{"compound": "TiSe on GaN (0001)", "method": "r²SCAN", "interface energy [J/m²]": 0.24}
{"compound": "rhombohedral MnTiO3 (0001)/trigonal BaMg2Bi2 (0001) heterointerface", "method": "r2SCAN+rVV10 with HSE06 band edges", "valence band offset Ev(MnTiO3) − Ev(BaMg2Bi2) [eV]": -3.03, "conduction band offset Ec(MnTiO3) − Ec(BaMg2Bi2) [eV]": -0.25}
{"compound": "bcc Mo (111) contact on orthorhombic Sr3As4 (010)", "method": "r2SCAN+rVV10 with HSE06 band edges", "remark": "this method failed a lab check: a barrier's change between two metals on one substrate", "Schottky barrier to the conduction band [eV]": 0.60, "Schottky barrier to the valence band [eV]": 0.53}
{"compound": "crystalline NbZrN2 in contact with a-HfSiO4, with 7 O/nm² at the interface", "method": "r²SCAN", "remark": "a learned potential made the glass", "electrode work function (WF) after interface cleavage [eV]": 4.665}
{"compound": "a-Al0.9Ga0.1O1.09N0.27/GaN", "method": "r2SCAN with hybrid band edges", "remark": "a learned potential made the glass", "valence band offset (barrier for holes) [eV]": 0.648}
{"compound": "crystalline NbTi in contact with a-HfO2, with 2 O/nm² at the interface", "method": "r²SCAN", "remark": "a learned potential made the glass", "electrode work function (WF) after interface cleavage [eV]": 4.233, "work of adhesion Wad for rigid separation [J/m²]": 3.393}
{"compound": "monoclinic SrAl4O7 (100) deposited on orthorhombic Bi2TeO6 (110)", "method": "r2SCAN+rVV10", "separation work [J/m²]": 2.45, "minimum distance across the interface d_min [angstrom]": 1.83, "interface dipole Δ [eV]": -0.63}
{"compound": "Sb2Te2Se/HfS3 vdW heterojunction", "method": "r2SCAN+rVV10 with HSE06 band edges", "conduction band offset Ec(Sb2Te2Se) − Ec(HfS3) [eV]": 0.153}
{"compound": "Fm-3m NiO(100) on I41/amd BaCu2O2(001)", "method": "r2SCAN+rVV10", "separation work [J/m²]": 1.11, "minimum distance across the interface d_min [angstrom]": 2.09, "interface dipole Δ [eV]": 1.44}
{"compound": "monoclinic Ni5Ge3 (001) deposited on monoclinic ScAl3N4 (010) [wurtzite (11-20)]", "method": "r2SCAN+rVV10", "minimum distance across the interface d_min [angstrom]": 1.92, "interface dipole Δ [eV]": 1.10}
{"compound": "R-3c Zr3O(10-11) on Fm-3m NaCl(100)", "method": "r2SCAN+rVV10", "minimum distance across the interface d_min [angstrom]": 2.50, "interface dipole Δ [eV]": 1.19}
{"compound": "cubic InAs (100)/cubic CuI (100) heterointerface, coincidence cell 2", "method": "r2SCAN+rVV10 with HSE06 band edges", "remark": "not checked against measurements", "valence band offset Ev(InAs) − Ev(CuI) [eV]": -0.17, "conduction band offset Ec(InAs) − Ec(CuI) [eV]": -2.43}